Simulation summary

Calculations on gaseous Cr(CO)5(N2) (name: pentacarbonyl(dinitrogen)chromium) with ωB97M-V//ωB97X-D3(BJ) yield a Cr(3d) character of the hole left by vertical ionisation of 70 %, an O(2p) character of the hole left by vertical ionisation of 15 %, a C(2p) character of the hole left by vertical ionisation of 9 %, a N(2p) character of the hole left by vertical ionisation of 4 % and an rms radius of the hole orbital for vertical ionization of 1.7 Å.